According to DFT-r2SCAN, Mg4Zr5 [No. 139] has a resistivity–mean free path product along the worst axis of 28.0 ×10⁻¹⁶ Ω m². According to DFT-r2SCAN, Ti4SnC2As [No. 187] has a resistivity–mean free path product along the worst axis of 90.7 ×10⁻¹⁶ Ω m². At the DFT-r2SCAN level, V2RhPt [No. 123] shows a resistivity–mean free path product along the worst axis of 9.84 ×10⁻¹⁶ Ω m². At the DFT-r2SCAN level, CrGeON [No. 123] shows a resistivity–mean free path product along the worst axis of 43.5 ×10⁻¹⁶ Ω m². According to DFT-r2SCAN, Ti3MnB4 [No. 47] has a resistivity–mean free path product along the worst axis of 38.5 ×10⁻¹⁶ Ω m². According to DFT-r2SCAN, Nb4RhC2 [Cmcm] has a resistivity–mean free path product along the worst axis of 27.3 ×10⁻¹⁶ Ω m². At the DFT-r2SCAN level, CaAg2GaAl [No. 44] shows a resistivity–mean free path product along the worst axis of 11.7 ×10⁻¹⁶ Ω m². At the DFT-r2SCAN level, TaCo3 [R-3m] shows a resistivity–mean free path product along the worst axis of 19.8 ×10⁻¹⁶ Ω m² and a current spin polarization of -16 %. At the DFT-r2SCAN level, Sc2CrRu3 [P63/mmc] shows a resistivity–mean free path product along the worst axis of 17.2 ×10⁻¹⁶ Ω m². At the DFT-r2SCAN level, Y3MgPd12 [No. 123] shows a resistivity–mean free path product along the worst axis of 19.8 ×10⁻¹⁶ Ω m². According to DFT-r2SCAN, Sc3Te2Se [No. 12] has a resistivity–mean free path product along the worst axis of 71.3 ×10⁻¹⁶ Ω m². At the r2SCAN+rVV10 level, Y4BiPSe2 [P2/m] shows a resistivity–mean free path product along the worst axis of 29.2 ×10⁻¹⁶ Ω m².